{"formula": "NF3 adsorbed on bare monoclinic HfO2(-111)", "case": "coverage 0.76 per nm², intact", "xc": "HSE06-D3//r2SCAN+rVV10", "remark": "not checked against measurements; at best metastable, as a reacted form is lower in r2SCAN+rVV10", "Ead (negative values indicate attraction to the surface) [eV]": -0.41}
{"formula": "HfI4 on clean Cu(111)", "case": "adsorbed as the whole molecule, 1.14 per square nanometre", "xc": "vdW-DF2", "remark": "the same calculation in r2SCAN+rVV10 missed its lab check", "Ead (negative values indicate attraction to the surface) [eV]": -0.68}